[one-shot HSE06 on r²SCAN+rVV10 orbitals and geometries] a free-standing (001) film of 6 cation layers cut from monoclinic (P21/c) ZrO2, 2×1 cell, bare, doped with 1 Sn for Zr per 54 Å² cell, dopants in the middle layers (remark: not checked against measurements): solution energy (taking up rutile SnO2 and giving off monoclinic ZrO2) = 0.399 eV per Sn